Simulation summary

[r²SCAN] AgRhF6 in P2_1/c: electron effective mass along the b axis = 2.1 m0, effective mass of electrons at an angle of 4° to the crystallographic a axis = 5.8 m0, effective electron mass at 4° to the ab-plane normal = 32 m0
[r²SCAN] Cu2O(SO4) in Pnnm: electron effective mass along the a axis = 4.1 m0, electron effective mass along the b axis = 5.2 m0, electron effective mass along [001] = 8.5 m0
[r2SCAN+U] PaZrMoO6 in P-31c: me* (∥ ab) = 11 m0, electron effective mass along [001] = 19 m0
[r²SCAN] KCoC4O4 in C2/c: electron effective mass along the b axis = 5.7 m0, electron effective mass along a direction 3° from [001] = 7.8 m0
[r2SCAN+rVV10] Ba2OTe in Cmcm: electron effective mass along [001] = 0.34 m0, electron effective mass along the a axis = 0.56 m0, electron effective mass along the b axis = 1.2 m0
[r2SCAN+rVV10] C8H10Cu2F4N4O2 in P2_1/c: [101]-direction electron mass = 12 m0, electron effective mass along the b axis = 13 m0, electron mass 15° off the [10−1] direction = 14 m0
[r2SCAN+rVV10] SrAg2SiSe3S in P1: electron mass 3° off the [110] direction = 0.16 m0, electron mass 4° off the [101] direction = 0.26 m0, electron mass 6° off the [011] direction = 0.40 m0
[r2SCAN+rVV10] Cs2U2PuTe6 in C2/m: electron effective mass along the b axis = 0.90 m0, effective mass of electrons at an angle of 3° to the crystallographic a axis = 9.3 m0
[r2SCAN+U] Mn3(PO4)2 in P2_1/c: electron effective mass along the b axis = 0.53 m0, electron effective mass along a direction 9° from [001] = 0.54 m0, electron effective mass at 9° from the normal to the bc plane = 0.55 m0
[r²SCAN] Na2PdS2 in Immm: electron effective mass along the a axis = 0.28 m0, electron effective mass along the b axis = 0.33 m0
[r2SCAN+U+rVV10] CrSb2F12 in P-1: electron mass 23° off the [11−1] direction = 0.74 m0, electron mass 12° off the [1−1−1] direction = 0.83 m0, electron effective mass at 18° from the normal to the bc plane = 0.90 m0
[r2SCAN+rVV10] Hg7P4Br6 in P2_1/c: effective electron mass at 12° to the ab-plane normal = 0.30 m0, effective mass of electrons at an angle of 12° to the crystallographic a axis = 0.36 m0, electron effective mass along the b axis = 0.39 m0